Calculations on substitutional V solute on the Si site at a coherent (111) twin boundary in SiC [F-43m] (rotation twin, q = +1) with HSE06 on r2SCAN geometries (remark: not checked against measurements) yield a dopant segregation energy at the site closest to the fault plane, taken from the side of the polar fault with the lower dopant energy, negative values meaning segregation is favored of 0.106 eV and a minimum segregation energy over sites near the planar fault, for the side of the polar fault on which the defect has the lower energy, negative if bound to the fault of 0.019 eV.